According to r2SCAN+rVV10, Ag2TeSe2S (Cc) has an electron density-of-states effective mass of 1.0 m0, a CB effective density of states at 300 K of 2.7e+19 cm⁻³, an energy difference between the first and second conduction bands of 0.12 eV, a mh of 0.55 m0, a DOS effective mass m*_DOS (holes) of 1.1 m0 and an effective density of states in the valence band at 300 K of 2.7e+19 cm⁻³.
According to r²SCAN, ZrPdAu4 (C2/m) has an interband part of Im ε(ω) at a photon energy of 3 eV of 19 and an interband part of Im ε(ω) at a photon energy of 5 eV of 9.4.
According to r²SCAN, Ti5Sn3O (P63/mcm) has a Re(ε) at 633 nm of 2.0 and an imaginary part of the relative permittivity at 633 nm of 21.
According to r2SCAN+rVV10 shifted to the HSE06 gap, Eu2IBr3 (P6_3mc) has a photon energy hν at the 1 per micron onset of direct absorption of 3.25 eV, a calculated blueshift of the absorption onset from the bandgap of 0.11 eV, a photon energy hν at the 10 per micron onset of direct absorption of 3.59 eV, a direct absorption coefficient at 589 nm of 0.00 per μm and a photovoltaic efficiency limit of a 0.5 μm film from direct optical transitions of 2.4 %.
At the r²SCAN level, cesium dihydrogen arsenate (Fdd2) shows a ratio of bulk modulus to shear modulus of 2.53, a longitudinal wave velocity of 3.17 km s⁻¹, a transverse elastic wave velocity vt of 1.62 km s⁻¹, an average elastic wave velocity vm of 1.81 km s⁻¹, a TD of 214 K and a minimum lattice thermal conductivity of 0.56 W/m-K.
At the r²SCAN level, Dy3Ag4Sn4 (Immm) shows a reflectivity at 450 nm of 50 %, a reflectivity at 550 nm of 48 %, a reflectivity at 633 nm of 48 % and a reflectivity at 650 nm of 49 %.
According to r²SCAN, Ho5Ir2O12 (C2/m) (remark: 4f levels left out) has a N(EF) with SOC of 0.08 per eV per atom.
According to r²SCAN, CoRh6Zn (C2/m) has a compression modulus of 243 GPa.